Simulation summary

[DFT-HSE06] La6In2CO (Fm-3m), Sc substituting for In, 1 in 8 (remark: doubtful): energy of substitution = 2.79 eV
[DFT-HSE06] lanthanum yttrium lutetium oxide LaY4LuO9 (Cm, #8), Cl incorporated on the O sublattice (Cl_O) (next to 2 La and 3 Y), 1 of 27 replaced: theoretical largest Eg near the Fermi energy = 5.206 eV, theoretical energy gap between occupied and unoccupied states = 0.000 eV
[DFT-PBEsol] SrAgIn2 intermetallic (R-3m, #166): theoretical bandgap energy = 0.00 eV
[DFT-PBEsol] HfZrCS (P-3m1, #164), Br incorporated on the S sublattice (Br_S), 1 of 8 replaced: energy of substitution = 2.16 eV
[DFT-PBEsol] beta-USi2 (P6/mmm), (11-20) surface, 6.0 Å film: surface energy = 1.54 J/m2
[MACE-MPA-0+D3(BJ) (machine-learned potential)] cadmium magnesium zinc oxide CdMg4ZnO6 (Cm, #8), neutral vacancy on the O sublattice (V_O) (next to 1 Cd and 3 Mg), 36-site supercell, all Δμ = 0 relative to the elemental phases: E_f = 5.17 eV
[optB88-vdW] Sn2PtS2Se4 (P3m1), neutral Se vacancy (site 3 of 4), 63-atom cell, from the pure elements (remark: doubtful: it includes the strain energy of another functional's geometry): E_f = 1.98 eV
[DFT-HSE06] Mg5Bi intermetallic (R32, #155), (10-10) surface plane, 4.8 Å thick: WF = 3.56 eV
[DFT-PBEsol] Ir8Cu intermetallic (I4/mmm, #139), (110) surface plane, 22.9 Å thick: surface energy = 3.26 J/m2
[DFT-PBEsol] Ti3Ni4Ge2Si2 (Immm, #71): volume per atom = 13.0 A^3/atom
[DFT-PBEsol] Ir6CoGa5 intermetallic (Immm, #71), (001) surface plane, 19.1 Å thick: WF = 5.12 eV
[DFT-r2SCAN] potassium thallium chloride KTlCl2 (Fm-3m, #225), (110) surface plane, 10.6 Å thick: CBM depth below vacuum = 1.69 eV
[r²SCAN+D3(BJ)] HfSeTe (Pm, #6), nanosheet, thickness of 2 layers: theoretical bandgap energy = 0.00 eV
[HSE06+D3(BJ)] V2CrS6 (C2/m): magnetic moment = 0.46 μB/atom
[DFT-HSE06] magnesium arsenide MgAs2 (I4122, #98), Li incorporated on the Mg sublattice (Li_Mg), 1 of 16 replaced (remark: doubtful: it includes the strain energy of another functional's geometry): energy of substitution = 1.29 eV
[DFT-HSE06] Ru6CoAg intermetallic (P4/mmm, #123), neutral Ag-on-Co antisite defect (Ag_Co), 32-site supercell: electronic DOS in a window of about ±0.4 eV centered on the Fermi energy = 0.894 states/eV per atom
[optPBE-vdW] Ca2In8Sn intermetallic (Cmmm, #65), Sc incorporated on the Ca sublattice (Sc_Ca), 1 of 6 replaced (remark: doubtful: it includes the strain energy of another functional's geometry): energy of substitution = 0.47 eV
[r²SCAN+D3(BJ)-ATM+SOC] Ti3CN2 (P21/m, #11), Si incorporated on the C sublattice (Si_C), 1 of 4 replaced: electronic DOS in a window of about ±0.4 eV centered on the Fermi energy = 0.371 states/eV per atom
[optB88-vdW] Sc5SiSe4 (I4/m), (100) surface, 4.3 Å film: WF = 3.52 eV
[DFT-HSE06] Zn2SnAs3 (Cc), neutral Sn vacancy, 36-atom cell, from the pure elements (remark: doubtful: it includes the strain energy of another functional's geometry): E_f = 0.75 eV
[DFT-HSE06] wolframite NiWO4(010), 16.9 Å thick (remark: not the ground state): CBM depth below vacuum = 5.53 eV
[DFT-PBEsol] RbBrF6 (R-3m), (11-20) surface, 3.9 Å film: ionization energy = 8.31 eV
[r²SCAN+SOC] MgHf2Pd9 intermetallic (P4/mmm, #123), neutral Pd-on-Hf antisite defect (Pd_Hf), 24-site supercell: electronic DOS in a window of about ±0.4 eV centered on the Fermi energy = 0.697 states/eV per atom
[DFT-HSE06] rhodium iron nickel oxide RhFeNi2O6 (R3, #146), neutral Fe-on-Rh antisite defect (Fe_Rh), 40-site supercell, all Δμ = 0 relative to the elemental phases (remark: doubtful: it includes the strain energy of another functional's geometry): E_f = -1.48 eV